Simulation summary

When ordered TaW0.5Mo0.5Se4 in Pmm2, #25 is calculated with r²SCAN+rVV10 (remark: doubtful), the density of states within about 0.4 eV of the Fermi energy is 0.425 states/eV per atom.
When NbZr3O8 in R-3m (at 7.5 GPa) is calculated with DFT-PBEsol (remark: doubtful), the density of states within about 0.4 eV of the Fermi energy is 0.315 states/eV per atom.
When NbLiSe3 in C2/c, #15 is calculated with MS2, the density of states within about 0.4 eV of the Fermi energy is 0.219 states/eV per atom.
We ran DFT-r2SCAN on ZnCuO2 in P3m1, #156 (strained +3.38% in shear between [1-100] and [0001]) and found that its density of states within about 0.4 eV of the Fermi energy is 0.683 states/eV per atom, its E_strain is 0.945 meV per atom and its shear stress component is 0.775 GPa.
We ran rev-vdW-DF2 on MoTiS3Se in P3m1, #156 (+1.5% (0001) biaxial strain) and found that its density of states within about 0.4 eV of the Fermi energy is 0.286 states/eV per atom, its E_strain is 5.433 meV per atom and its average of the two in-plane principal stresses (tension taken as positive) is 3.152 GPa.
We ran LAK on PtSn3P2 in P1 and found that its density of states within about 0.4 eV of the Fermi energy is 0.090 states/eV per atom.
When MoNbCSi in Pmm2, #25 is calculated with DFT-PBEsol, the density of states within about 0.4 eV of the Fermi energy is 0.657 states/eV per atom and the configurational energy relative to the ordered P3m1 structure containing 14% unlike pairs is 9.917 meV per atom.
When NbHfN2 in P2/m, #10 is calculated with rSCAN, the density of states within about 0.4 eV of the Fermi energy is 0.423 states/eV per atom.
We ran optB86b-vdW on Nb2CN in Fd-3m and found that its density of states within about 0.4 eV of the Fermi energy is 0.362 states/eV per atom.
When W3NbS8 in Pmm2, #25 (uniaxial strain ε = +2.4% along [001]) is calculated with GFN1-xTB (tight binding), the density of states within about 0.4 eV of the Fermi energy is 0.310 states/eV per atom, the E_strain is 4.878 meV per atom and the uniaxial stress (tension positive) is 3.687 GPa.
When Mo2V2S5Se3 in P3m1 (-0.8% uniaxial strain along [1-100]) is calculated with PBE+D3(BJ), the density of states within about 0.4 eV of the Fermi energy is 0.278 states/eV per atom, the spin polarization around the Fermi energy is -16.92 %, the highest spin magnetic moment among all atomic sites is 0.761 μ_B, the E_strain is 0.672 meV per atom and the uniaxial stress (tension positive) is -1.438 GPa.
We ran DFT-PBE on NbVO4 in P2_1, #4 (without spin polarization) and found that its density of states within about 0.4 eV of the Fermi energy is 0.754 states/eV per atom and its energy difference E − EFM (reference initialized as FM) is 364.8 meV per V atom.
We ran DFT-PBEsol on HfZrNbN3 in P-3m1 (+1.5% biaxial strain in the (0001) plane) and found that its density of states within about 0.4 eV of the Fermi energy is 0.356 states/eV per atom, its E_strain is 7.137 meV per atom and its average of the two in-plane principal stresses (tension taken as positive) is 7.123 GPa.
We ran GFN1-xTB (tight binding) on NbW2TiS8 in P3m1, #156 (+1% (0001) biaxial strain) and found that its density of states within about 0.4 eV of the Fermi energy is 0.488 states/eV per atom, its E_strain is 2.207 meV per atom and its average of the two in-plane principal stresses (tension taken as positive) is 1.889 GPa.
When NiPt7Si8 in Pm is calculated with LAK, the density of states within about 0.4 eV of the Fermi energy is 0.243 states/eV per atom.
When MgHgTe10 in C2/m (at 1 GPa) is calculated with PBE+SOC, the density of states within about 0.4 eV of the Fermi energy is 0.341 states/eV per atom.